Compound  System  Method  Remark  Result
cyclo[CCCH(O)CHCH]* → cyclo[CCCCH(O)CH]* + H* on Ru(101̄5)  -  RPBE//rev-vdW-DF2  -  activation barrier from the adsorbed reactant 0.82 eV
loss of one H atom from adsorbed NH₃ to the Mo(110) surface, leaving NH₂* and H*, at a CO precoverage of 12.5 per nm²  1.12 nm² cell  rev-vdW-DF2  this method missed its lab check on clean surfaces' barriers  activation barrier from the adsorbed reactant 1.12 eV; energy of the transition state less that on the clean surface, both relative to the gas 0.47 eV